Crystal & Symmetry & Theory & Calculated density [g/cm³] & Cohesion energy [eV per atom] & DOS at the Fermi level [per eV per atom] \\
\hline
CoBe2 intermetallic & Cmcm & DFT-r2SCAN & 5.16 & 4.33 & 0.301 \\